Calculated properties

Calculations on Sc2V3C5 (C2/m) with DFT (PBE) yield a G of 156 GPa and a Young's modulus E of 380 GPa.
Calculations on TmAlO3 (Pnma) with DFT (PBE) yield a G of 116 GPa and a Young's modulus E of 290 GPa.
With r2SCAN meta-GGA, we obtain for Mn3SbN (P-4m2) a G of 48 GPa and a Young's modulus E of 121 GPa.
With r2SCAN meta-GGA, we obtain for orthorhombic perovskite KHgF3 a G of 12 GPa and a Young's modulus E of 34 GPa.
With r2SCAN+rVV10, we obtain for K2MgBr4 (Cmmm) a G of 9 GPa and a Young's modulus E of 23 GPa.
Calculations on TlCuHgTe2 (Pnma) with r2SCAN+rVV10 yield a G of 9 GPa and a Young's modulus E of 24 GPa.
Calculations on ZrP2 (Pnma) with r2SCAN meta-GGA yield a G of 85 GPa and a Young's modulus E of 209 GPa.
With r2SCAN meta-GGA, we obtain for PtBe (P2_13) a G of 75.1 GPa and a Young's modulus E of 201 GPa.
With r2SCAN meta-GGA, we obtain for CoSiP (Pmn2_1) a G of 68.9 GPa and a Young's modulus E of 182 GPa.
With r2SCAN+rVV10, we obtain for Li2GeTeO6 (R3) a G of 44 GPa and a Young's modulus E of 115 GPa.
With r2SCAN meta-GGA, we obtain for Os3As2P4 (Pnnm) a G of 157 GPa and a Young's modulus E of 376 GPa.
With r2SCAN meta-GGA, we obtain for LaScNi2C4 (C2/m) a G of 86 GPa and a Young's modulus E of 220 GPa.
Calculations on K2AgAuO4 (Immm) with r2SCAN meta-GGA yield a G of 16 GPa and a Young's modulus E of 42 GPa.
Calculations on Zr2Pt2BeSi (Pmc2_1) with r2SCAN meta-GGA yield a G of 100 GPa and a Young's modulus E of 254 GPa.
Calculations on ZnTaWO6 (Cmmm) with r2SCAN meta-GGA yield a G of 100 GPa and a Young's modulus E of 261 GPa.
Calculations on Nb2CrB6 (P6/mmm) (non-spin-polarized) with r2SCAN meta-GGA yield a G of 196 GPa and a Young's modulus E of 483 GPa.
With r2SCAN meta-GGA, we obtain for B2 ZrRu a G of 89 GPa and a Young's modulus E of 231 GPa.
With r2SCAN meta-GGA, we obtain for CeRu2P2 (I4/mmm) a G of 101 GPa and a Young's modulus E of 244 GPa.
With r2SCAN meta-GGA, we obtain for ScPdBe (Pnma) a G of 42 GPa and a Young's modulus E of 112 GPa.
Calculations on SeO2 (P1) with r2SCAN+rVV10 yield a G of 10 GPa and a Young's modulus E of 26 GPa.
With r2SCAN meta-GGA, we obtain for YTh2Mg3 (P-3m1) a G of 28 GPa and a Young's modulus E of 70 GPa.
With r2SCAN+U, we obtain for Cs4Fe3I5O24 (P2) a G of 57 GPa and a Young's modulus E of 142 GPa.
Calculations on Cd2P3Cl (C2/c) with r2SCAN meta-GGA yield a G of 25 GPa and a Young's modulus E of 65 GPa.
Calculations on TaV2B2 (Pmc2_1) with r2SCAN meta-GGA yield a G of 202 GPa and a Young's modulus E of 485 GPa.